First-principles data

Zinc incorporated on the carbon sublattice in 4H-SiC [P6<sub>3</sub>mc, #186] (4H polytype, hexagonal carbon site, q = +1, 3 unpaired spins, without phonon-carrier scattering, defect density 1e20 cm⁻³, orientation-averaged) was studied in r2SCAN + T-matrix and Boltzmann transport (remark: this method missed its lab check on dopants that give free carriers; the defect's scattering is probably a little low; leaves out scattering by the defect's spin or reorientation), where its phonon thermal conductivity at 300 K with defect-induced force-constant changes but no mass difference equals 232 W m-1 K-1.